compound & space group & system & theory & remark & result \\
\hline
monoclinic Na4MgGe2Se6 & No. 5 & Li substituting for Na (LiNa) (site 4 of 4), 1 in every 8 substituted & r2SCAN & - & substitution energy E_sub 0.13 eV \\
monoclinic ordered WSSe0.5Te0.5 & No. 8 & - & r2SCAN+D3(BJ) & - & formation energy from the elements -0.64 eV/atom \\
monoclinic RhNiCu2 & No. 12 & - & r2SCAN & - & computed VBM–CBM gap 0.00 eV \\
PdAl & P213 & Cd substituting for Pd, 1 in 32 & TM & - & density of states within about 0.4 eV of the Fermi energy 0.206 states/eV per atom \\
D019 WIr3 & No. 194 & Na substituting for Ir (NaIr), 1 in every 18 substituted & PBEsol & - & density of states within about 0.4 eV of the Fermi energy 0.551 states/eV per atom \\
trigonal RbScFeCl6 & No. 149 & - & WC & - & highest spin magnetic moment among all atomic sites 3.398 Bohr magnetons \\
Mo2Ru3Ni3 & P-6m2 & Ag substituting for Ru, 1 in 9 & LDA & - & density of states within about 0.4 eV of the Fermi energy 0.836 states/eV per atom \\
Sc6IrSb2 & P31m & neutral Sb vacancy, 27-atom cell, from the pure elements & rev-vdW-DF2 & doubtful: it includes the strain energy of another functional's geometry & E_f 3.72 eV \\
trigonal InAl3N3P & No. 156 & Se substituting for P (SeP), 1 in every 4 substituted & r2SCAN & - & unit cell dimension a 3.388 angstrom; unit-cell parameter c 11.28 angstrom; average of the 4 shortest interatomic distances from the doping site 2.393 angstrom; atomic volume change ΔΩ/Ω0 0.904 % \\
rhombohedral NbMo6 & No. 148 & neutral Nb vacancy defect (VNb), simulation box of 35 atoms & r2SCAN+D3(BJ)-ATM & - & density of states within about 0.4 eV of the Fermi energy 0.592 states/eV per atom \\
rhombohedral PbZnTe2 & No. 160 & atomically thin sheet, 1L & HSE06+D3 & doubtful & electron affinity χ 4.03 eV \\
rhombohedral Sr3ZnPtO6 & No. 167 & Cu substituting for Zn (CuZn), 1 in every 4 substituted & HSE06 & - & computed HOMO-LUMO gap 3.184 eV; total spin magnetic moment of the cell 1 Bohr magnetons; highest spin magnetic moment among all atomic sites 0.714 Bohr magnetons \\
trigonal Nb2CSe2 & No. 164 & neutral Nb vacancy defect (VNb), simulation box of 35 atoms & r2SCAN+rVV10 & - & mean outward NN displacement Δr around the defect 0.091 angstrom; maximum host-atom displacement 0.143 angstrom \\
tetragonal MnFe7Pt3Ni3 & No. 99 & Zn substituting for Fe (ZnFe) (site 6 of 7), 7.14% Zn doping & PBEsol & - & density of states within about 0.4 eV of the Fermi energy 0.951 states/eV per atom; spin polarisation in the vicinity of the Fermi level -33.71 %; total spin magnetic moment of the cell 47.27 Bohr magnetons; highest spin magnetic moment among all atomic sites 2.980 Bohr magnetons \\
rhombohedral VTi3C3N(11-20) & No. 160 & film 7.5 angstroms in thickness & HSE06 & doubtful: it includes the strain energy of another functional's geometry & surface energy γ 3.55 J/m^2 \\
rhombohedral K2SnTeO6 & No. 146 & neutral native Te interstitial (Te_i), simulation box of 30 atoms & PBEsol & - & computed largest gap near EF 2.114 eV; computed HOMO-LUMO gap 0.278 eV \\